According to MACE-MPA-0 (machine-learned potential), a (11-20)-oriented surface of Ag2 As1 Pb1 Sr2 (space group P-6m2, No. 187) (film thickness 9.4 Å) has a γ_surf of 0.6 J m⁻². According to PBEsol, a (11-20)-oriented surface of Ag1 In1 (space group P3m1, No. 156) (film thickness 6.2 Å) has an average nearest-neighbor distance ⟨d_NN⟩ of 2.776 Å, a film thickness (nucleus to nucleus) of 5.213 Å and a separation of the closest pair of atoms of 2.744 Å. According to LDA, the (111) surface of Zr3Al (space group Pm-3m) (10.1 Å film) has a DOS within ~0.2 eV of E_F of 1.518 states/eV per atom. At the r²SCAN level, a (10-10)-oriented surface of MoN (molybdenum mononitride) (space group P63/mmc, No. 194) (film thickness 4.9 Å) (remark: doubtful: it includes the strain energy of another functional's geometry) shows a γ_surf of 2.1 J m⁻².